{"formula": "amorphous In-Zn oxide (In:Zn = 5:1)", "case": "In atom (neighbours O at 2.03, 2.06, 2.12, 2.23 and 2.40 Å; nearest metal In at 3.27 Å; 2.74 Å from the defect) at interstitial H (charge +1; as a hydroxyl; nearest metals In at 2.5 Å, In at 2.6 Å, In at 2.7 Å, In at 2.8 Å and In at 3.2 Å)", "xc": "r2SCAN meta-GGA", "remark": "not checked against measurements; a learned potential made the glass; without the cell's charged background, about 0.2 eV higher per unit of positive charge; with the core hole its sign may differ", "In 1s BE shift (initial state only) vs. mean In BE of the defect-free film [eV]": 0.44, "initial-state ΔBE(In 1s) vs. the same atom without the defect [eV]": 0.42}
{"formula": "amorphous In-Ga oxide (In:Ga = 2:1)", "case": "In atom (bonded to 6 O; 3.65 Å from the defect) at an O vacancy holding one H (charge +1; as H on metal; the missing O was bonded to 2 In and 2 Ga; nearest metals Ga at 1.8 Å, Ga at 2.6 Å, In at 2.7 Å, Ga at 3.5 Å and Ga at 3.5 Å)", "xc": "r2SCAN meta-GGA", "remark": "not checked against measurements; a learned potential made the glass; includes a lasting rearrangement of the glass; without the cell's charged background, about 0.2 eV higher per unit of positive charge; with the core hole its sign may differ", "In 1s BE shift (initial state only) vs. mean In BE of the defect-free film [eV]": -0.38, "initial-state ΔBE(In 1s) vs. the same atom without the defect [eV]": -0.15}
{"formula": "non-crystalline In–Ga–Zn oxide with [In]:[Ga]:[Zn] = 3:2:1", "case": "In atom (bonded to 6 O; to 5 O without the defect; 3.02 Å from the defect) at an O vacancy (charge 0; the missing O was bonded to 3 In; nearest metals In at 1.9 Å, In at 1.9 Å, In at 2.5 Å, In at 3.0 Å and Ga at 3.4 Å)", "xc": "r2SCAN meta-GGA", "remark": "not checked against measurements; a learned potential made the glass; with the core hole its sign may differ", "In 1s BE shift (initial state only) vs. mean In BE of the defect-free film [eV]": 0.06, "initial-state ΔBE(In 1s) vs. the same atom without the defect [eV]": -0.13}
{"formula": "amorphous oxide of In and Zn in the atomic ratio 2:1", "case": "In atom (bonded to 6 O; 3.00 Å from the defect) at an O vacancy holding two H (charge 0; as two H on metals; the missing O was bonded to 4 In; nearest metals In at 1.9 Å, In at 2.1 Å, In at 2.4 Å, In at 2.6 Å and In at 3.4 Å)", "xc": "r2SCAN meta-GGA", "remark": "not checked against measurements; a learned potential made the glass; with the core hole its sign may differ", "In 1s BE shift (initial state only) vs. mean In BE of the defect-free film [eV]": 0.34, "initial-state ΔBE(In 1s) vs. the same atom without the defect [eV]": 0.12}
{"formula": "amorphous In-Ga-Zn oxide (In:Ga:Zn = 3:1:1)", "case": "In atom (bonded to 6 O; 3.61 Å from the defect) at an O vacancy (charge +2; the missing O was bonded to 4 In; nearest metals In at 2.2 Å, In at 2.6 Å, In at 2.7 Å, In at 3.1 Å and In at 3.6 Å)", "xc": "r2SCAN meta-GGA", "remark": "not checked against measurements; a learned potential made the glass; without the cell's charged background, about 0.2 eV higher per unit of positive charge; with the core hole its sign may differ", "In 1s BE shift (initial state only) vs. mean In BE of the defect-free film [eV]": 0.23, "initial-state ΔBE(In 1s) vs. the same atom without the defect [eV]": 0.18}
{"formula": "non-crystalline In–Ga–Zn oxide with [In]:[Ga]:[Zn] = 5:1:3", "case": "In atom (bonded to 5 O; 3.75 Å from the defect) at an O vacancy (charge +2; the missing O was bonded to 1 In and 3 Zn; nearest metals Zn at 2.2 Å, In at 2.2 Å, Zn at 2.3 Å, Zn at 2.3 Å and In at 2.8 Å)", "xc": "r2SCAN meta-GGA", "remark": "not checked against measurements; a learned potential made the glass; without the cell's charged background, about 0.2 eV higher per unit of positive charge; with the core hole its sign may differ", "In 1s BE shift (initial state only) vs. mean In BE of the defect-free film [eV]": -0.18, "initial-state ΔBE(In 1s) vs. the same atom without the defect [eV]": -0.01}
{"formula": "non-crystalline In–Ga–Zn oxide with [In]:[Ga]:[Zn] = 2:1:3", "case": "In atom (bonded to 6 O; 3.73 Å from the defect) at interstitial H (charge +1; as a hydroxyl; nearest metals Ga at 2.4 Å, In at 2.5 Å, Zn at 2.6 Å, Zn at 2.7 Å and In at 3.2 Å)", "xc": "r2SCAN meta-GGA", "remark": "not checked against measurements; a learned potential made the glass; includes a lasting rearrangement of the glass; without the cell's charged background, about 0.2 eV higher per unit of positive charge; with the core hole its sign may differ", "In 1s BE shift (initial state only) vs. mean In BE of the defect-free film [eV]": -0.22, "initial-state ΔBE(In 1s) vs. the same atom without the defect [eV]": 0.00}
{"formula": "non-crystalline In–Ga–Zn oxide with [In]:[Ga]:[Zn] = 10:1:1", "case": "In atom (bonded to 5 O; 3.81 Å from the defect) at an O vacancy holding one H (charge -1; as H on metal; the missing O was bonded to 2 In and 1 Ga; nearest metals In at 1.6 Å, In at 2.1 Å, Ga at 2.4 Å, Zn at 3.6 Å and In at 3.9 Å)", "xc": "r2SCAN meta-GGA", "remark": "not checked against measurements; a learned potential made the glass; it may ionize in a larger cell; metals trap two of the electrons, and in HSE06 such forms are almost never as stable as charge +1; without the cell's charged background, about 0.2 eV higher per unit of positive charge; with the core hole its sign may differ", "In 1s BE shift (initial state only) vs. mean In BE of the defect-free film [eV]": 0.08, "initial-state ΔBE(In 1s) vs. the same atom without the defect [eV]": 0.08}